## monoclinic ZrO2 (space group P21/c), Cl on O's site next to Sr on Zr's site, charge -2, spin 1/2, on the O site with 3 Zr at a mean 2.09 Å, about C1 symmetry, nucleus: Zr with 7 O at 2.05 to 2.27 Å, 5.57 Å from the atom with the most spin
hybrid DFT (HSE06) results
remark: hardly checked against measurements for such a metal; much of the isotropic part may be the PAW potential's error; the isotropic part is numerically unsure by about 3 MHz; the orbital term is left out, and may be large; the isotropic part lacks core polarization
isotropic component of the ⁹¹Zr hyperfine tensor: -5.35 MHz

## fluorinated β-Ga2O3 (010) surface with an F coverage of 11.6 nm⁻², ligand transfer F* + SiF3Cl → Cl* + SiF4, which hands Cl to a top Ga atom (originally bonded to 3 F and 2 O), 1.37 nm² surface cell
HSE06-D3(BJ)//r2SCAN+rVV10 results
remark: not checked against measurements; the ligand ends on another atom; the surface is metastable, as it has a lower form
net reaction energy including product desorption, relative to the separated reactants: -0.94 eV